{"compound": "N2O* decomposition to N2* and O* on the (111) face of iridium carrying 3.1 acetylacetonate groups per square nanometer", "system": "1.61 nm² cell, acac: acetylacetonate", "method": "harmonic transition-state theory on rev-vdW-DF2", "remark": "this method missed its lab check on clean surfaces' barriers; an adsorbed state may be short-lived; the layer has a lower arrangement that the search missed; the search may have missed a lower arrangement of the layer", "log10 of the forward rate constant in s⁻¹ at 200 °C": 12.8, "log10 of the forward rate constant in s⁻¹ at 300 °C": 12.9, "log10 of the forward rate constant in s⁻¹ at 400 °C": 12.9}
{"compound": "Ni(PF3)4* → Ni(PF3)3* + PF3* step on a mixed Al/Ni-terminated NiAl(110) slab carrying 2.4 co-adsorbed CH3 per nm²", "system": "cell cross-section 1.64 nm^2", "method": "harmonic transition-state theory on rev-vdW-DF2", "remark": "this method missed its lab check on clean surfaces' barriers; may be too fast, as any rise to the separated fragments isn't counted", "log10 of the forward rate constant in s⁻¹ at 200 °C": 0.5, "log10 of the forward rate constant in s⁻¹ at 300 °C": 2.8, "log10 of the forward rate constant in s⁻¹ at 400 °C": 4.4, "log10 of the reactive sticking coefficient at 300 °C, neglecting site blocking by the layer": -10.3}
{"compound": "the reaction Ti(CH3)Cl2* → TiCl2* + CH3* on N/Ti-terminated TiN(100)", "method": "harmonic transition-state theory on RPBE//rev-vdW-DF2", "log10 of the forward rate constant in s⁻¹ at 200 °C": -0.9, "log10 of the forward rate constant in s⁻¹ at 300 °C": 1.4, "log10 of the forward rate constant in s⁻¹ at 400 °C": 3.1, "log10 of the reverse rate coefficient in s⁻¹ per surface site at 300 °C, for unit coverages of the reacting species": 5.3}
{"compound": "ScBr2* + H* ⟶ ScBr* + HBr* on the mixed Sc-Si termination of ScSi(010) with axes c < a < b", "method": "harmonic transition-state theory on RPBE//rev-vdW-DF2", "remark": "no saddle, and the path may rise further", "log10 k_fwd (s⁻¹ per site, unit coverages) at 200 °C": -21.7, "log10 k_fwd (s⁻¹ per site, unit coverages) at 300 °C": -15.4, "log10 k_fwd (s⁻¹ per site, unit coverages) at 400 °C": -10.9}
{"compound": "CH3OH(ads) → CH3O(ads) + H(ads) on Mo(110) at a PF3 precoverage of 3.6 nm⁻²", "system": "cell cross-section 1.12 nm^2", "method": "harmonic transition-state theory on rev-vdW-DF2", "remark": "this method missed its lab check on clean surfaces' barriers", "log10 of the forward rate constant in s⁻¹ at 200 °C": 10.4, "log10 of the forward rate constant in s⁻¹ at 300 °C": 10.9, "log10 of the forward rate constant in s⁻¹ at 400 °C": 11.3, "log10 of the reverse rate coefficient in s⁻¹ per surface site at 300 °C, for unit coverages of the reacting species": -2.0}
{"compound": "reaction Sc(CH3)Cp2* → ScCp2* + CH3* on Al/Sc-terminated Al3Sc(111)", "method": "harmonic transition-state theory on RPBE//rev-vdW-DF2", "remark": "an adsorbate's ring lies on the surface, and has nearly left its metal", "log10 of the forward rate constant in s⁻¹ at 200 °C": 11.7, "log10 of the forward rate constant in s⁻¹ at 300 °C": 12.0, "log10 of the forward rate constant in s⁻¹ at 400 °C": 12.2}
{"compound": "reaction AlH3(N(CH3)3)* → AlH2(N(CH3)3)* + H* on Al-terminated Al3Ta(110) precovered with 17.2 Al per nm²", "system": "cell cross-section 1.4 nm^2", "method": "harmonic transition-state theory on optB88-vdW//rev-vdW-DF2", "remark": "the same calculation in rev-vdW-DF2 missed its lab check on clean surfaces' barriers; may be too fast, as any rise to the separated fragments isn't counted", "log10 of the forward rate constant in s⁻¹ at 200 °C": 10.2, "log10 of the forward rate constant in s⁻¹ at 300 °C": 10.7, "log10 of the forward rate constant in s⁻¹ at 400 °C": 11.1, "base-10 logarithm of the reactive sticking coefficient at 300 °C": -0.9}
{"compound": "H2O(ads) → OH(ads) + H(ads) on Rh(111) at a PF3 precoverage of 3.0 nm⁻²", "system": "cell cross-section 1.01 nm^2", "method": "harmonic transition-state theory on RPBE//rev-vdW-DF2", "log10 of the forward rate constant in s⁻¹ at 200 °C": 2.2, "log10 of the forward rate constant in s⁻¹ at 300 °C": 4.0, "log10 of the forward rate constant in s⁻¹ at 400 °C": 5.3, "log10 of the reverse rate coefficient in s⁻¹ per surface site at 300 °C, for unit coverages of the reacting species": 6.5, "log10 of the reactive sticking coefficient at 300 °C, neglecting site blocking by the layer": -10.9}
{"compound": "the reaction C2H2* → 2 CH* on Si-terminated ZrSi2(021) (axes c < a < b)", "method": "harmonic transition-state theory on rev-vdW-DF2", "remark": "this method missed its lab check on barriers", "log10 of the forward rate constant in s⁻¹ at 200 °C": 1.5, "log10 of the forward rate constant in s⁻¹ at 300 °C": 3.6, "log10 of the forward rate constant in s⁻¹ at 400 °C": 5.1, "log10 of the reverse rate coefficient in s⁻¹ per surface site at 300 °C, for unit coverages of the reacting species": -2.6, "base-10 logarithm of the reactive sticking coefficient at 300 °C": 0.0}
{"compound": "the reaction ZrCpCl3* + AlH2* → ZrCpCl2* + AlH2Cl* on Al-terminated D023-ZrAl3(110)", "method": "harmonic transition-state theory on optB88-vdW//rev-vdW-DF2", "remark": "the same calculation in rev-vdW-DF2 missed its lab check on barriers; the barrier may be too low, as DFT didn't follow the whole path", "log10 k_fwd (s⁻¹ per site, unit coverages) at 200 °C": 9.5, "log10 k_fwd (s⁻¹ per site, unit coverages) at 300 °C": 10.0, "log10 k_fwd (s⁻¹ per site, unit coverages) at 400 °C": 10.3, "log10 of the reverse rate coefficient in s⁻¹ per surface site at 300 °C, for unit coverages of the reacting species": 4.6}
{"compound": "the reaction HCHO* → CH2* + O* on Ru(0001) precovered with 1.9 chd per nm²", "system": "1.59 nm² cell, chd: 1,3-cyclohexadiene", "method": "harmonic transition-state theory on rev-vdW-DF2", "remark": "this method missed its lab check on clean surfaces' barriers", "log10 of the forward rate constant in s⁻¹ at 200 °C": 4.6, "log10 of the forward rate constant in s⁻¹ at 300 °C": 6.1, "log10 of the forward rate constant in s⁻¹ at 400 °C": 7.2, "log10 of the reverse rate coefficient in s⁻¹ per surface site at 300 °C, for unit coverages of the reacting species": -4.4}
{"compound": "H transfer from adsorbed SiH3CH3 to the surface, leaving adsorbed SiH2CH3, on Si-terminated C54-TiSi2(111) already bearing 4.4 CH3CH(CH3)O per square nanometer", "system": "cell cross-section 1.36 nm^2", "method": "harmonic transition-state theory on rev-vdW-DF2", "remark": "this method missed its lab check on clean surfaces' barriers; the surface itself rearranges; the layer rearranges into a lower form than its reference; an adsorbed state may be short-lived; the layer has a lower arrangement that the search missed; the saddle has no imaginary mode on a rigid slab; counts from the reactant's rearranged layer; the top may be too high, as its layer is in a higher form than the reactant's; the search may have missed a lower arrangement of the layer; may be too fast, as any rise to the separated fragments isn't counted; a reactant or product has no intact minimum", "log10 of the forward rate constant in s⁻¹ at 200 °C": -3.6, "log10 of the forward rate constant in s⁻¹ at 300 °C": -1.3, "log10 of the forward rate constant in s⁻¹ at 400 °C": 0.3}
{"compound": "Ni(C2H5)Cl* + H* → NiCl* + C2H6* on Al-terminated Ni2Al3(10-11)", "method": "harmonic transition-state theory on RPBE//rev-vdW-DF2", "remark": "the saddle is only one stage's, and another may be higher; DFT didn't follow the whole path", "log10 k_fwd (s⁻¹ per site, unit coverages) at 200 °C": 3.7, "log10 k_fwd (s⁻¹ per site, unit coverages) at 300 °C": 5.4, "log10 k_fwd (s⁻¹ per site, unit coverages) at 400 °C": 6.5, "log10 of the reverse rate coefficient in s⁻¹ per surface site at 300 °C, for unit coverages of the reacting species": 2.8}
{"compound": "reaction CuI* → Cu* + I* on Al/Cu-terminated η2-CuAl(001) (axes b < c < a)", "method": "harmonic transition-state theory on RPBE//rev-vdW-DF2", "remark": "the saddle has no imaginary mode on a rigid slab", "log10 of the forward rate constant in s⁻¹ at 200 °C": 7.4, "log10 of the forward rate constant in s⁻¹ at 300 °C": 8.2, "log10 of the forward rate constant in s⁻¹ at 400 °C": 8.8, "log10 of the reverse rate coefficient in s⁻¹ per surface site at 300 °C, for unit coverages of the reacting species": 11.1, "base-10 logarithm of the reactive sticking coefficient at 300 °C": 0.0}
{"compound": "the reaction Ni(dmap)2* → Ni(CH3N(CH3)CHCH(CH3)O)(dmap)* + H* on Ni/Si-terminated NiSi(111) precovered with 2.6 H per nm²", "system": "1.54 nm² cell, dmap: 1-dimethylamino-2-propoxide", "method": "harmonic transition-state theory on rev-vdW-DF2", "remark": "this method missed its lab check on clean surfaces' barriers; may be too fast, as any rise to the separated fragments isn't counted; further bonds break past the saddle", "log10 of the forward rate constant in s⁻¹ at 200 °C": -6.6, "log10 of the forward rate constant in s⁻¹ at 300 °C": -3.0, "log10 of the forward rate constant in s⁻¹ at 400 °C": -0.4, "log10 of the reactive sticking coefficient at 300 °C, neglecting site blocking by the layer": 0.0}
{"compound": "Co(CH2CHCH2)(CO)3* → Co(CH2CHCH2)(CO)2* + CO* step on a mixed Co/Si-terminated CoSi(100) slab carrying 2.6 co-adsorbed N(CH3)2 per nm²", "system": "cell cross-section 1.56 nm^2", "method": "harmonic transition-state theory on r²SCAN+rVV10//rev-vdW-DF2", "remark": "the same calculation in rev-vdW-DF2 missed its lab check on clean surfaces' barriers; an adsorbed state may be short-lived; the slab's lower magnetic state isn't used; may be too fast, as any rise to the separated fragments isn't counted", "log10 of the forward rate constant in s⁻¹ at 200 °C": 10.1, "log10 of the forward rate constant in s⁻¹ at 300 °C": 10.7, "log10 of the forward rate constant in s⁻¹ at 400 °C": 11.1}
{"compound": "the reaction HfH(NH2)F* → HfHF* + NH2* on Hf/N-terminated HfN(100)", "method": "harmonic transition-state theory on optB88-vdW//rev-vdW-DF2", "remark": "the same calculation in rev-vdW-DF2 missed its lab check on barriers", "log10 of the forward rate constant in s⁻¹ at 200 °C": 0.7, "log10 of the forward rate constant in s⁻¹ at 300 °C": 2.8, "log10 of the forward rate constant in s⁻¹ at 400 °C": 4.4, "log10 of the reverse rate coefficient in s⁻¹ per surface site at 300 °C, for unit coverages of the reacting species": 9.5}
{"compound": "MoBr4* + SiI3* → MoBr3* + SiBrI3* on the Si-terminated hexagonal MoSi2(10-11) surface", "method": "harmonic transition-state theory on optB88-vdW//rev-vdW-DF2", "remark": "the same calculation in rev-vdW-DF2 missed its lab check on barriers; the surface itself rearranges; an adsorbate has partly split; close to its periodic image, so may depend on the cell's size; the path's real top is probably higher; only an estimate, as no saddle converged; further bonds break past the saddle", "log10 k_fwd (s⁻¹ per site, unit coverages) at 200 °C": 2.8, "log10 k_fwd (s⁻¹ per site, unit coverages) at 300 °C": 4.5, "log10 k_fwd (s⁻¹ per site, unit coverages) at 400 °C": 5.7}
{"compound": "the reaction MoCl5* → MoCl4* + Cl* on Si-terminated Mo3Si(110) precovered with 17.7 Mo per nm²", "system": "1.35 nm² cell", "method": "harmonic transition-state theory on optB88-vdW//rev-vdW-DF2", "remark": "the same calculation in rev-vdW-DF2 missed its lab check on clean surfaces' barriers; an adsorbed state may be short-lived; it may split as it lands; may be too fast, as any rise to the separated fragments isn't counted; a reactant or product has no intact minimum; further bonds break past the saddle", "log10 of the forward rate constant in s⁻¹ at 200 °C": 12.2, "log10 of the forward rate constant in s⁻¹ at 300 °C": 12.3, "log10 of the forward rate constant in s⁻¹ at 400 °C": 12.4}
{"compound": "CHCHCHCHCHO(ads) → CHCHCHCHCO(ads) + H(ads) on the Pt(111) surface", "method": "harmonic transition-state theory on optB88-vdW//rev-vdW-DF2", "remark": "the same calculation in rev-vdW-DF2 missed its lab check on barriers", "log10 of the forward rate constant in s⁻¹ at 200 °C": 7.8, "log10 of the forward rate constant in s⁻¹ at 300 °C": 8.6, "log10 of the forward rate constant in s⁻¹ at 400 °C": 9.2, "log10 of the reverse rate coefficient in s⁻¹ per surface site at 300 °C, for unit coverages of the reacting species": 4.4}
{"compound": "the reaction W(CH3)6* → W(CH3)5* + CH3* on Si-terminated tetragonal WSi2(112) precovered with 4.8 CH3 per nm²", "system": "1.24 nm² cell", "method": "harmonic transition-state theory on RPBE//rev-vdW-DF2", "remark": "the layer rearranges into a higher form than its reference, and a lower one may exist; may be too fast, as any rise to the separated fragments isn't counted; the reactant is unbound in this method, so this means little", "log10 of the forward rate constant in s⁻¹ at 200 °C": -8.6, "log10 of the forward rate constant in s⁻¹ at 300 °C": -4.9, "log10 of the forward rate constant in s⁻¹ at 400 °C": -2.4}
{"compound": "dissociation of adsorbed SiHCl3 into SiHCl2* and Cl* on Si-terminated NbSi2(10-12) bearing 7.8 CH3 per nm²", "system": "cell cross-section 1.53 nm^2", "method": "harmonic transition-state theory on rev-vdW-DF2", "remark": "this method missed its lab check on clean surfaces' barriers; the surface itself rearranges; the barrier may be too high, as the path starts above the reactants' lowest state; the layer rearranges into a higher form than its reference, and a lower one may exist; may include a further rebuilding of the surface; the barrier may be too low, as DFT didn't follow the whole path", "log10 of the forward rate constant in s⁻¹ at 200 °C": -13.1, "log10 of the forward rate constant in s⁻¹ at 300 °C": -8.6, "log10 of the forward rate constant in s⁻¹ at 400 °C": -5.4, "log10 of the reverse rate coefficient in s⁻¹ per surface site at 300 °C, for unit coverages of the reacting species": -10.2}
{"compound": "dissociation of adsorbed Ta(CH3)3Cl2 into Ta(CH2)(CH3)2Cl2* and H* on Si-terminated TaSi2(10-12) bearing 3.9 N(CH3)2 per nm²", "system": "cell cross-section 1.53 nm^2", "method": "harmonic transition-state theory on r²SCAN+rVV10//rev-vdW-DF2", "remark": "the same calculation in rev-vdW-DF2 missed its lab check on clean surfaces' barriers; the surface itself rearranges; the layer rearranges into a higher form than its reference, and a lower one may exist; getting through the layer probably has a higher barrier; may be too fast, as any rise to the separated fragments isn't counted", "log10 of the forward rate constant in s⁻¹ at 200 °C": -8.8, "log10 of the forward rate constant in s⁻¹ at 300 °C": -5.9, "log10 of the forward rate constant in s⁻¹ at 400 °C": -3.8, "log10 of the reactive sticking coefficient at 300 °C, neglecting site blocking by the layer": -18.7}
{"compound": "Ta(CH3O)4(NH)* dissociation into Ta(CH3O)3(NH)* + CH3O* on the nitrogen-terminated (10-11) surface of ε-TaN", "method": "harmonic transition-state theory on r²SCAN+rVV10//rev-vdW-DF2", "remark": "the same calculation in rev-vdW-DF2 missed its lab check on barriers; the barrier may be too low, as DFT didn't follow the whole path", "log10 of the forward rate constant in s⁻¹ at 200 °C": 12.0, "log10 of the forward rate constant in s⁻¹ at 300 °C": 12.2, "log10 of the forward rate constant in s⁻¹ at 400 °C": 12.4, "log10 of the reverse rate coefficient in s⁻¹ per surface site at 300 °C, for unit coverages of the reacting species": 1.1}